First-principles data

Calculations on the Ca–F complex (Ca_Ga–F_i) in GaN (charge -1, spin 1/2, about C1 symmetry, nucleus: N with 4 Ga at 1.94 to 1.96 Å, 2.72 Å from the atom with the most spin) with PBEsol on HSE06 geometries yield an isotropic ¹⁴N hyperfine coupling a of 9.87 MHz, an axial ¹⁴N hyperfine coupling b (A∥ = a + 2b) of 5.62 MHz and a net spin on the atom (in its Voronoi cell) of 0.109 electrons. With DD-PBE0 on HSE06 geometries, we obtain for the Ca–Ti complex (Ca_Al–Ti_Al) in AlN (charge +1, spin 1/2, about C1 symmetry, nucleus: N with 4 Al at 1.85 to 1.90 Å, 2.79 Å from the atom with the most spin) an isotropic ¹⁴N hyperfine coupling a of 3.27 MHz, an axial ¹⁴N hyperfine coupling b (A∥ = a + 2b) of 3.06 MHz, a quadrupole coupling eQVzz/h of ¹⁴N of 0.09 MHz and a net spin on the atom (in its Voronoi cell) of 0.052 electrons. With r2SCAN on HSE06 geometries, we obtain for C on N's site next to S on N's site in BN (F-43m) (charge +1, spin 1/2, about Cs symmetry, nucleus: N with 4 B at 1.53 to 1.59 Å, 2.57 Å from the atom with the most spin, mean of 2 alike) (remark: in a test radical the isotropic part was over 25% off the all-electron value) an isotropic ¹⁴N hyperfine coupling a of 3.76 MHz and an axial ¹⁴N hyperfine coupling b (A∥ = a + 2b) of 1.72 MHz.